First-principles data

orthorhombic Ge2Sn2Se3Te in Amm2; r2SCAN+rVV10; density ρ 5.980 g/cm^3; mean nearest-neighbour distance 2.647 Å; unit-cell parameter a 8.427 Å; b-axis length 4.223 Å; c-axis lattice parameter 11.66 Å; ⟨d⟩ from the Ge site to its 5 NNs 2.901 Å
hexagonal Ni2Ga2S5 in P63/mmc; r2SCAN+rVV10; density ρ 4.367 g/cm^3; mean nearest-neighbour distance 2.281 Å; unit-cell parameter a 3.567 Å; c-axis lattice parameter 28.78 Å; ⟨d⟩ from the Ni site to its 7 NNs 2.413 Å
Cu3Au-type PtCu3, -2% (110) biaxial strain; r2SCAN; density ρ 13.05 g/cm^3; mean nearest-neighbour distance 2.553 Å; shortest Pt nearest-neighbour distance 2.553 Å; longest Pt–neighbour distance in the first coordination sphere 2.662 Å; out-of-plane strain ε⊥ for the (110) orientation 2.179 %
rhombohedral Sc2SiO in R-3m; r2SCAN; density ρ 3.764 g/cm^3; mean nearest-neighbour distance 2.377 Å; unit-cell parameter a 3.221 Å; c-axis lattice parameter 19.74 Å; ⟨d⟩ from the O site to its 6 NNs 2.256 Å